Simulation summary

Sr₂Nb₅O₉ [#123]; r2SCAN+rVV10; current spin polarization P (majority minus minority) 0.0 %; root mean square Fermi velocity 5.76 10⁵ m/s; minimum plasma energy ħω_p over all directions 1.36 eV; ρ × λ 29.6 10⁻¹⁶ Ω m²; ρ × λ (best axis) 21.3 10⁻¹⁶ Ω m²; ρλ figure of merit along the least favorable axis 135.2 10⁻¹⁶ Ω m²
Zr3Te [I-4]; r2SCAN+rVV10; current spin polarization P (majority minus minority) 0.0 %; root mean square Fermi velocity 1.57 10⁵ m/s; minimum plasma energy ħω_p over all directions 1.25 eV; ρ × λ 43.3 10⁻¹⁶ Ω m²; ρ × λ (best axis) 40.3 10⁻¹⁶ Ω m²; ρλ figure of merit along the least favorable axis 50.9 10⁻¹⁶ Ω m²
RbGa₃Ge₃Te₂ [#38]; DFT-r2SCAN; current spin polarization P (majority minus minority) 0.0 %; minimum plasma energy ħω_p over all directions 1.00 eV; free-carrier plasma frequency along the direction where it is highest 3.96 eV; ρ × λ 31.2 10⁻¹⁶ Ω m²; ρ × λ (best axis) 18.8 10⁻¹⁶ Ω m²; ρλ figure of merit along the least favorable axis 266.8 10⁻¹⁶ Ω m²
CaTe₂Br [#63]; r2SCAN+rVV10; current spin polarization P (majority minus minority) 0.0 %; root mean square Fermi velocity 17.16 10⁵ m/s; minimum plasma energy ħω_p over all directions 0.11 eV; ρ × λ 19.9 10⁻¹⁶ Ω m²; ρ × λ (best axis) 13.1 10⁻¹⁶ Ω m²; free-carrier plasma frequency along the direction where it is highest 8.03 eV
L10 TiRh; DFT-r2SCAN; current spin polarization P (majority minus minority) 0.0 %; minimum plasma energy ħω_p over all directions 4.74 eV; free-carrier plasma frequency along the direction where it is highest 6.26 eV; ρ × λ 7.5 10⁻¹⁶ Ω m²; ρ × λ (best axis) 5.9 10⁻¹⁶ Ω m²; ρλ figure of merit along the least favorable axis 8.6 10⁻¹⁶ Ω m²
TaS₂ [#166]; DFT-r2SCAN; current spin polarization P (majority minus minority) 0.0 %; minimum plasma energy ħω_p over all directions 1.49 eV; free-carrier plasma frequency along the direction where it is highest 5.73 eV; ρ × λ 14.0 10⁻¹⁶ Ω m²; ρ × λ (best axis) 9.7 10⁻¹⁶ Ω m²; ρλ figure of merit along the least favorable axis 123.3 10⁻¹⁶ Ω m²
Y₇Ru₂Rh₄Cl₂ [#139]; r2SCAN+rVV10; current spin polarization P (majority minus minority) 0.0 %; root mean square Fermi velocity 5.29 10⁵ m/s; minimum plasma energy ħω_p over all directions 0.27 eV; ρ × λ 25.9 10⁻¹⁶ Ω m²; ρ × λ (best axis) 17.4 10⁻¹⁶ Ω m²; free-carrier plasma frequency along the direction where it is highest 4.05 eV
ScNiAl₂ [#63]; DFT-r2SCAN; current spin polarization P (majority minus minority) 0.0 %
Y₅Ru₂ [#15]; DFT-PBE; current spin polarization P (majority minus minority) 0.0 %
Zr6NiBi2 [P-62m]; DFT-r2SCAN; current spin polarization P (majority minus minority) 0.0 %; minimum plasma energy ħω_p over all directions 1.66 eV; free-carrier plasma frequency along the direction where it is highest 4.71 eV; ρ × λ 18.2 10⁻¹⁶ Ω m²; ρ × λ (best axis) 7.7 10⁻¹⁶ Ω m²; ρλ figure of merit along the least favorable axis 56.9 10⁻¹⁶ Ω m²
La₂C₂Cl [#15]; r2SCAN+rVV10; current spin polarization P (majority minus minority) 0.0 %; root mean square Fermi velocity 4.93 10⁵ m/s; minimum plasma energy ħω_p over all directions 0.53 eV; ρ × λ 38.3 10⁻¹⁶ Ω m²; ρ × λ (best axis) 17.9 10⁻¹⁶ Ω m²; ρλ figure of merit along the least favorable axis 699.6 10⁻¹⁶ Ω m²
CaPtCd [#62]; DFT-r2SCAN; current spin polarization P (majority minus minority) 0.0 %; plasma energy ratio max(ħω_p)/min(ħω_p) 1.07
PaAs [Fm-3m]; DFT-r2SCAN; current spin polarization P (majority minus minority) 0.0 %
LaCrC₂ [#62]; DFT-r2SCAN; current spin polarization P (majority minus minority) 0.0 %; minimum plasma energy ħω_p over all directions 1.42 eV; free-carrier plasma frequency along the direction where it is highest 2.05 eV; ρ × λ 52.2 10⁻¹⁶ Ω m²; ρ × λ (best axis) 37.7 10⁻¹⁶ Ω m²; ρλ figure of merit along the least favorable axis 69.9 10⁻¹⁶ Ω m²
Zr3Cu3Sb4 [I-43d]; DFT-r2SCAN; current spin polarization P (majority minus minority) 4 %; minimum plasma energy ħω_p over all directions 2.16 eV; free-carrier plasma frequency along the direction where it is highest 2.16 eV; ρ × λ 25.5 10⁻¹⁶ Ω m²; ρ × λ (best axis) 25.5 10⁻¹⁶ Ω m²; ρλ figure of merit along the least favorable axis 25.5 10⁻¹⁶ Ω m²
CaPdZn [#62]; DFT-r2SCAN; current spin polarization P (majority minus minority) 0.0 %; plasma energy ratio max(ħω_p)/min(ħω_p) 1.19
KPd₃Bi₄ [#164]; r2SCAN+rVV10; current spin polarization P (majority minus minority) 0.0 %; root mean square Fermi velocity 6.42 10⁵ m/s; minimum plasma energy ħω_p over all directions 1.83 eV; ρ × λ 20.6 10⁻¹⁶ Ω m²; ρ × λ (best axis) 15.0 10⁻¹⁶ Ω m²; ρλ figure of merit along the least favorable axis 79.9 10⁻¹⁶ Ω m²
La₂SiCl₂ [#12]; r2SCAN+rVV10; current spin polarization P (majority minus minority) 0.0 %; root mean square Fermi velocity 3.48 10⁵ m/s; minimum plasma energy ħω_p over all directions 0.62 eV; ρ × λ 51.1 10⁻¹⁶ Ω m²; ρ × λ (best axis) 21.8 10⁻¹⁶ Ω m²; ρλ figure of merit along the least favorable axis 204.6 10⁻¹⁶ Ω m²
ZnGa [R-3m]; r2SCAN+rVV10; current spin polarization P (majority minus minority) 0.0 %; root mean square Fermi velocity 16.73 10⁵ m/s; minimum plasma energy ħω_p over all directions 8.41 eV; ρ × λ 7.3 10⁻¹⁶ Ω m²; ρ × λ (best axis) 6.3 10⁻¹⁶ Ω m²; ρλ figure of merit along the least favorable axis 11.2 10⁻¹⁶ Ω m²
CaAuZn [#62]; r2SCAN+rVV10; current spin polarization P (majority minus minority) 0.0 %; root mean square Fermi velocity 6.16 10⁵ m/s; minimum plasma energy ħω_p over all directions 4.28 eV; ρ × λ 13.1 10⁻¹⁶ Ω m²; ρ × λ (best axis) 10.2 10⁻¹⁶ Ω m²; ρλ figure of merit along the least favorable axis 18.1 10⁻¹⁶ Ω m²
β-MoB; DFT-r2SCAN; current spin polarization P (majority minus minority) 0.0 %
TaSeS [#156]; DFT-r2SCAN; current spin polarization P (majority minus minority) 0.0 %; minimum plasma energy ħω_p over all directions 2.25 eV; free-carrier plasma frequency along the direction where it is highest 5.40 eV; ρ × λ 13.9 10⁻¹⁶ Ω m²; ρ × λ (best axis) 10.4 10⁻¹⁶ Ω m²; ρλ figure of merit along the least favorable axis 44.3 10⁻¹⁶ Ω m²
Ta₂NbPd₂ [#139]; DFT-r2SCAN; current spin polarization P (majority minus minority) 0.0 %; minimum plasma energy ħω_p over all directions 3.80 eV; free-carrier plasma frequency along the direction where it is highest 5.59 eV; ρ × λ 9.8 10⁻¹⁶ Ω m²; ρ × λ (best axis) 8.0 10⁻¹⁶ Ω m²; ρλ figure of merit along the least favorable axis 17.0 10⁻¹⁶ Ω m²
Pt₂Te₃ [#166]; r2SCAN+rVV10; current spin polarization P (majority minus minority) 0.0 %; root mean square Fermi velocity 6.79 10⁵ m/s; minimum plasma energy ħω_p over all directions 2.33 eV; ρ × λ 27.0 10⁻¹⁶ Ω m²; ρ × λ (best axis) 21.0 10⁻¹⁶ Ω m²; ρλ figure of merit along the least favorable axis 63.0 10⁻¹⁶ Ω m²
SrCaCu2O4 [Amm2]; DFT-r2SCAN; current spin polarization P (majority minus minority) 0.0 %; minimum plasma energy ħω_p over all directions 0.19 eV; free-carrier plasma frequency along the direction where it is highest 5.54 eV; ρ × λ 26.6 10⁻¹⁶ Ω m²; ρ × λ (best axis) 8.9 10⁻¹⁶ Ω m²; root mean square Fermi velocity 5.55 10⁵ m/s
Ac3Cu2Ge4 [C2/m]; DFT-r2SCAN; current spin polarization P (majority minus minority) 0.0 %; minimum plasma energy ħω_p over all directions 1.45 eV; free-carrier plasma frequency along the direction where it is highest 3.28 eV; ρ × λ 31.2 10⁻¹⁶ Ω m²; ρ × λ (best axis) 21.1 10⁻¹⁶ Ω m²; ρλ figure of merit along the least favorable axis 79.1 10⁻¹⁶ Ω m²
LaZnSn [#194]; r2SCAN+rVV10; current spin polarization P (majority minus minority) 0.0 %; root mean square Fermi velocity 4.23 10⁵ m/s; minimum plasma energy ħω_p over all directions 1.38 eV; ρ × λ 80.5 10⁻¹⁶ Ω m²; ρ × λ (best axis) 70.9 10⁻¹⁶ Ω m²; ρλ figure of merit along the least favorable axis 110.3 10⁻¹⁶ Ω m²
YRh₃Ga₂ [#74]; r2SCAN+rVV10; current spin polarization P (majority minus minority) 0.0 %; root mean square Fermi velocity 5.26 10⁵ m/s; minimum plasma energy ħω_p over all directions 2.61 eV; ρ × λ 14.0 10⁻¹⁶ Ω m²; ρ × λ (best axis) 6.7 10⁻¹⁶ Ω m²; ρλ figure of merit along the least favorable axis 31.6 10⁻¹⁶ Ω m²
La₂Al₂I [#194]; r2SCAN+rVV10; current spin polarization P (majority minus minority) 0.0 %; root mean square Fermi velocity 5.14 10⁵ m/s; minimum plasma energy ħω_p over all directions 1.31 eV; ρ × λ 30.2 10⁻¹⁶ Ω m²; ρ × λ (best axis) 21.8 10⁻¹⁶ Ω m²; ρλ figure of merit along the least favorable axis 136.9 10⁻¹⁶ Ω m²
BaPdP [#198]; DFT-r2SCAN; current spin polarization P (majority minus minority) 0.0 %; minimum plasma energy ħω_p over all directions 1.53 eV; free-carrier plasma frequency along the direction where it is highest 1.53 eV; ρ × λ 62.6 10⁻¹⁶ Ω m²; ρ × λ (best axis) 62.6 10⁻¹⁶ Ω m²; ρλ figure of merit along the least favorable axis 62.6 10⁻¹⁶ Ω m²
Hf₂TiSb [#140]; DFT-r2SCAN; current spin polarization P (majority minus minority) 6 %; minimum plasma energy ħω_p over all directions 1.83 eV; free-carrier plasma frequency along the direction where it is highest 3.93 eV; ρ × λ 19.8 10⁻¹⁶ Ω m²; ρ × λ (best axis) 9.8 10⁻¹⁶ Ω m²; ρλ figure of merit along the least favorable axis 40.1 10⁻¹⁶ Ω m²
Sr₂Ni₅Si₃ [#166]; r2SCAN+rVV10; current spin polarization P (majority minus minority) 0.0 %; root mean square Fermi velocity 5.88 10⁵ m/s; ρ × λ 11.9 10⁻¹⁶ Ω m²; ρ × λ (best axis) 8.0 10⁻¹⁶ Ω m²; free-carrier plasma frequency along the direction where it is highest 6.28 eV